GeSi₃O₈ [Immm] was studied in PBE, where its bulk elastic modulus equals 250 GPa.

PtCoSi (platinum cobalt silicide) [F4̄3m] was studied in PBEsol, where its bulk elastic modulus equals 222 GPa.

intermetallic TaTiW₂ [Pmmm] was studied in PET-MAD-S 1.6 (machine-learned potential), where its bulk elastic modulus equals 186 GPa.

cubic strontium titanium trioxide was studied in rigid-ion Morse (force field), where its bulk elastic modulus equals 169 GPa. Measurements on it find a bulk modulus of 178.7 GPa (perovskite, isothermal).

TaSiC2 [P-4m2] was studied in PET-OMat-S (machine-learned potential), where its bulk elastic modulus equals 189 GPa.

Within LDA, Na₂Cs₂PBr [P4mm] is found to have a bulk elastic modulus of 20 GPa.

AlSb [F-43m] (on the lattice of GaSb) was studied in r2SCAN+D3(BJ), where its bulk elastic modulus equals 64 GPa. Experiment gives unstrained AlSb (zincblende, F-43m) a bulk modulus of 59 GPa.

Within PET-OMat-S (machine-learned potential), TiIr₂NiSi₄ (titanium iridium nickel silicide) [Pm] is found to have a bulk elastic modulus of 137 GPa.

Hg2ZnS2Se [Cm] was studied in Stillinger-Weber (force field), where its bulk elastic modulus equals 66 GPa.

gamma-copper monoiodide was studied in GFN1-xTB (tight binding), where its bulk elastic modulus equals 53 GPa. In the lab, CuI (F-43m) shows a bulk modulus of 35.5 GPa.

Within PET-OMAD-S (machine-learned potential), intermetallic Cs₂Mg₅Sn₃ [I4/mmm] is found to have a bulk elastic modulus of 21 GPa.

Within GFN1-xTB (tight binding), fcc elemental rhodium is found to have a bulk elastic modulus of 192 GPa. In the lab, it shows a bulk modulus of 267 GPa (fcc, 300 K).